Calculated properties

With DD-RSH-CAM, we obtain for Se vacancy in MgCdTeSe (R3m) (remark: further charges may be stable) a charge-state transition level (+2/0) referenced to the VBM of 1.06 eV, a charge-state transition level (+2/0) under the CBM of 1.29 eV, a charge-state transition level (0/−1) referenced to the VBM of 2.31 eV and a charge-state transition level (0/−1) under the CBM of 0.04 eV.

Calculations on substitutional F on the O site (F_O) in BaKO7Si2Y (P21/c) (4e (0.26, 0.54, 0.63)) with r2SCAN with HSE06 band edges yield a PL band width W(300 K) for hole capture by the -1 state of 0.81 eV.

With r2SCAN, we obtain for a (0001) slab of B2Ir3La (P6/mmm) (terminated by a half-occupied layer of Ir over LaB2) an outward shift δz of outer Ir atoms with respect to mid-slab of -0.52 angstrom.

Calculations on a vacancy on the Ge sublattice (V_Ge) in GeRhTe3 (R-3) (Δμ at the growth limit of lowest defect ΔH_f) with r2SCAN+rVV10 with HSE06 band edges (remark: further charges may be stable) yield a formation energy in the -2 charge state with the Fermi level at the valence band maximum of 1.21 eV.

With r2SCAN with HSE06 band edges, we obtain for interstitial Nd in NdOCl (P4/nmm) a zero-phonon line for hole capture in charge state +2 of 3.60 eV, a lattice reorganization energy λ (h⁺ capture, initial q = +2) of 0.80 eV, a mean phonon energy of the q → q + 1 hole-capture transition with q = +2 of 42 meV, a lower bound on the HR factor for hole capture at charge +2 of 19.1, a classical NMP hole-capture barrier (initial charge state +2) of 2.46 eV and a peak emission energy E_em for hole capture at charge +2 (if radiative) of 2.80 eV.

Calculations on substitutional In on the Sn site next to substitutional Ga on the Sn site (In_Sn–Ga_Sn) in cassiterite (O2Sn) with PBE0 yield an E_bind for (Ga_Sn–In_Sn)′ formed from Ga_Sn^{×} + In_Sn′ (energy released on pairing) of 0.33 eV and an E_bind for (Ga_Sn–In_Sn)′′ formed from Ga_Sn′ + In_Sn′ (energy released on pairing) of -0.35 eV.

Calculations on a (100) slab of CN2Ti6 (P42/mnm) (terminated by 3 Ti over CN2) with r2SCAN yield an azimuthally averaged tensile surface stress of 4.1 N/m.

Calculations on a neutral vacancy on the Ca sublattice (V_Ca) in CaSr2Zn (P4/mmm) (Ca-rich) with r2SCAN yield a formation energy before relaxation of 1.11 eV.